Computed values

crystal; case; functional; remark; lower limit of log10 of the uptake rate on TiN(100) over that on HfO2 (350 °C); upper limit of log10 of the uptake rate on TiN(100) over that on HfO2 (350 °C)
bare TiN(100) vs. a-HfO2, σ(OH) = 6.7 nm⁻²; "initial uptake of tetrakis(dimethylamido)hafnium after the inhibitor butylphosphonic acid (100 Pa; a layer with a one-molecule gap in each cell wherever it stays), 10 Pa precursor partial pressure"; transition-state theory on optB88-vdW//r2SCAN+rVV10 (no better than guessing on published processes); "r2SCAN+rVV10 missed its lab check on sticking probabilities; first steps on ideal surfaces, not a film's selectivity; one patch of a glass that a learned potential made; the limits are for a further step that takes 1 s or no time; this approach missed its lab check on selectivity; uptake on HfO2 may be too high; uptake on TiN(100) is rough"; -18.7; -17.1